crystal & space group & case & method & result \\
\hline
CuFr₅O₂Te & P4/mmm, No. 123 & biaxial ε_∥ = -2%, (110) plane & r2SCAN+D3(BJ)-ATM & strain energy per atom 3.303 meV atom⁻¹; avg. in-plane stress (+ = tension) -0.689 GPa \\
MgScTiCSn & Pmmm, No. 47 & under uniaxial strain of +2.25% in the [010] direction & MACE-MPA-0 (machine-learned potential) & strain energy per atom 3.183 meV atom⁻¹; applied uniaxial stress (σ > 0 for tension) 2.571 GPa \\